First-principles data

HSE06 predicts that triclinic Ag-Al compound AgAl$_{5}$ (P1, no. 1) (remark: doubtful: it includes the strain energy of another functional's geometry) has a ΔH$_{f}$ of 0.07 eV per atom.
DSH predicts that rhombohedral S$_{5}$SeSn$_{3}$ (R3, no. 146) has a calculated min. direct gap of 2.558 eV.
HISS gives orthorhombic Rb$_{2}$InGaH$_{4}$ (rubidium indium gallium hydride) (Amm2, no. 38) (on the lattice of K2InGaH4) a calculated min. direct gap of 1.976 eV.
HSEsol gives tetragonal PPt$_{5}$Si (P4/mmm, no. 123) an electronic density of states near the Fermi level (within about 0.2 eV) of 0.313 states/eV per atom.